Calculated properties

When orthorhombic C₂Ta₂Ti [Immm] is calculated with HSE12s, the volume is 12.6 Å³ per atom.
We ran PET-MAD-S 1.6 (machine-learned potential) on BeZnSe2 [I-42d] and found that its formation energy is -0.91 eV per atom.